Calculations on monoclinic NiPd2Sn4 [Cm] with MACE-MPA-0 (machine-learned potential) yield a volume of 20.3 Å³/atom.

With OFR2, we obtain for SrLaVO4 [Cmmm] a magnetic moment of 0.29 μB/atom.

With MACE-MPA-0 (machine-learned potential), we obtain for monoclinic La4AlSiNO8 [P21/c] a volume of 15.8 Å³/atom.

With DFT (r2SCAN), we obtain for Y3Ni2Zn3 [P-62m] a formation energy of -0.38 eV/atom.

With DFT (PBEsol), we obtain for tetragonal Zr4WN4 [I4/m] a reflectance at 589 nm of 55.99 %, a refractive index at 589 nm of 2.969, an extinction coefficient at 589 nm of 3.351, a refractive index at 193 nm of 2.236 and an extinction coefficient at 193 nm of 1.750.

Calculations on tetragonal Cs2InF5 [P4/mmm] (+1.5% biaxial strain in the (001) plane, other dimensions held) with DFT (PBEsol) yield an energy relative to the unstrained cell of 0.980 meV/atom and a mean in-plane stress, positive in tension of 0.497 GPa.

With DFT (LDA), we obtain for Mg2Hg2SSe3 [R3m] (-0.75% uniaxial strain along [1-100]) (remark: doubtful: the gap is so narrow that the bands may be crossed or inverted) a theoretical band gap of 0.07 eV.

With SevenNet-l3i5 (machine-learned potential), we obtain for orthorhombic TaTiMn [Imma] a formation energy of -0.22 eV/atom.

Calculations on SrLaGa8 [C2/m] (+1.5% biaxial strain in the (001) plane) with DFT (r2SCAN) yield a lattice constant a of 11.45 Å, a lattice constant b of 4.532 Å, a lattice constant c of 8.775 Å, a density of 6.226 g/cm³, a mean distance to the nearest neighbour of 2.719 Å and a shortest distance from Ga to its first shell of neighbours of 2.515 Å.

Calculations on triclinic In2GaAl2BAs6 [P1] (P1 order with 55% unlike pairs) with PBE0 (remark: doubtful: it includes the strain energy of another functional's geometry) yield an energy relative to the Cm order with 30% unlike pairs of -0.207 meV/atom.

Calculations on orthorhombic LaPd2P [Cmmm] with MACE-MPA-0 (machine-learned potential) yield a bulk modulus of 105 GPa.

With PET-MAD-S 1.6 (machine-learned potential), we obtain for Pt5CuP [P4/mmm] a lowest optical phonon at the zone centre (negative if imaginary) of 55.02 cm⁻¹.

With HSE12s, we obtain for tetragonal Zn2InSb2 [I4/mmm] (+2.4% biaxial strain in the (110) plane) a volume of 26.3 Å³/atom.

With WC, we obtain for triclinic Mg2CdAs2O8 [P-1] a theoretical smallest direct gap of 2.778 eV.

Calculations on cubic Sc3As4 [I-43d] (on the lattice of U3As4) with DFT (r2SCAN) yield a density of states within about 0.4 eV of the Fermi level of 0.734 states/eV per atom.

Calculations on La2N3 [P-3m1] with DFT (PBEsol) yield a density of 6.404 g/cm³, a mean distance to the nearest neighbour of 2.464 Å, a lattice constant a of 3.963 Å, a lattice constant c of 6.096 Å and a mean distance from the La site to its 7 nearest neighbours of 2.541 Å.